DFT results

* the gas-phase reaction Zr(NMe2)3(NEt2) → Zr(NHEt)(NMe2)3 + C2H4: r2SCAN-D4//PBE0-D3(BJ) (remark: not checked against measurements) ΔH^‡(298 K), single step 260.3 kJ/mol
* gas-phase protolysis NiCp2 + N2H4 → Ni(NH2NH)Cp + CpH: PBE0-D3(BJ)//ωB97X-D3(BJ) (remark: the same calculation in ωB97M-V missed its lab check on activation energies) activation enthalpy ΔH‡ at 298 K for the triplet pathway from isolated reactants 120.7 kJ/mol
* vapor-phase conversion of MoO2I2 and SiH2Cl2 into MoH(O)2I and SiHCl2I by exchange of ligands: PBE0-D3(BJ)//ωB97X-D3(BJ) (remark: not checked against measurements) Δ‡H at 298 K (singlet PES, referenced to separated reactants) 93.8 kJ/mol
* gas-phase reaction La(iPr)3 → LaH(iPr)2 + propene: PBE0-D3(BJ) (remark: not checked against measurements; the saddle lies below the separated products) ΔH^‡(298 K), single step 70.3 kJ/mol, entropy of activation at 298 K and 1 bar (one step) -2 J/(mol K)
* gas-phase reaction Ir(MeCp)(cod) → IrH(cod) + cyclo[C(CH2)CHCHCHCH], cod: 1,5-cyclooctadiene: PBE0-D3(BJ) (remark: the same calculation in ωB97M-V missed its lab check on main-group barriers; the saddle lies below the separated products) ΔH‡_298 (single step) 308.5 kJ/mol, activation entropy at 298 K and 1 bar (one step) -8 J/(mol K)
* gas-phase abstraction Rh(MeCp)(chd) + H → Rh(cyclo[C(CH2)CHCHCHCH])(chd) + H2, chd: 1,3-cyclohexadiene: ωB97M-V//ωB97X-D3(BJ) (remark: this method missed its lab check on activation energies) enthalpy of the doublet transition state relative to the separated reactants at 298 K 27.4 kJ/mol
* the gas-phase reaction SiH3(OSiH3) → SiH2 + SiH3(OH): CCSD(T)//PBE0-D3(BJ) (remark: not checked against measurements) ΔH^‡(298 K), single step 342.4 kJ/mol
* the gas-phase reaction Fe(hfac)3 + H2O → Fe(OH)(hfac)2 + Hhfac, hfac: hexafluoroacetylacetonato: ωB97M-V//PBE0-D3(BJ) (remark: not checked against measurements; the saddle lies below the separated products; a ground state's spin is unsure; the barrier from the reactants' complex may be much higher) enthalpy of activation at 298 K (one step, relative to separated reactants) 68.4 kJ/mol, Gibbs free energy of activation at 298 K and 1 bar (one step, relative to separated reactants) 112 kJ/mol, Gibbs free energy of activation at 500 K and 1 bar (one step, relative to separated reactants) 142 kJ/mol, Gibbs free energy of activation at 700 K and 1 bar (one step, relative to separated reactants) 173 kJ/mol
* the gas-phase protolysis Pt(CH3)3Cp + CH3OH → Pt(CH3O)(CH3)2Cp + CH4: r2SCAN-D4//ωB97X-D3(BJ) (remark: the same calculation in ωB97M-V missed its lab check on activation energies) Δ‡H at 298 K (singlet PES, referenced to separated reactants) 146.7 kJ/mol
* gas-phase reaction SiHMe(OEt)2 → SiH2Me(OEt) + MeCHO: ωB97M-V//PBE0-D3(BJ) in PySCF (remark: not checked against measurements) ΔH^‡(298 K), single step 277.4 kJ/mol
* MoCl3 + CH3Cl abstraction channel of the gas-phase MoCl4 + CH3 reaction: ωB97M-V//ωB97X-D3(BJ) (remark: this method missed its lab check on activation energies) Δ‡H at 298 K (quartet path, vs. separated reactants) 39.4 kJ/mol
* gas-phase reaction InMe2(dmp) + H2O → InMe2(OH) + NMe2Pr, dmp: 3-dimethylaminopropyl: ωB97M(2)//PBE0-D3(BJ) (remark: not checked against measurements; the barrier from the reactants' complex may be much higher) enthalpy of activation at 298 K (one step, relative to separated reactants) 76.9 kJ/mol
* gas-phase reaction SnMe3(OiPr) → SnMe3(OH) + propene: ωB97M(2)//PBE0-D3(BJ) (remark: not checked against measurements) ΔH^‡(298 K), single step 255.9 kJ/mol
* oxidative addition reaction RhCl(CO) + H2O → RhH(OH)Cl(CO) in the gas phase: r2SCAN-D4//ωB97X-D3(BJ) (remark: the same calculation in ωB97M-V missed its lab check on activation energies) Δ‡H at 298 K (singlet PES, referenced to separated reactants) -1.9 kJ/mol
* gas-phase reaction SiEtF3 → SiHF3 + C2H4: PBE0-D3(BJ) (remark: not checked against measurements) ΔH^‡(298 K), single step 349.3 kJ/mol, entropy of activation at 298 K and 1 bar (one step) -12 J/(mol K)
* gas-phase reaction CoCp(CO) + Si(OH)(OSiH3)3 → CoH(OSi(OSiH3)3)Cp(CO), second reactant: a molecular model of a lone silanol; surface modeled: silica: r2SCAN-D4//ωB97X-D3(BJ) (remark: not checked against measurements) activation enthalpy ΔH‡ at 298 K for the triplet pathway from isolated reactants 82.2 kJ/mol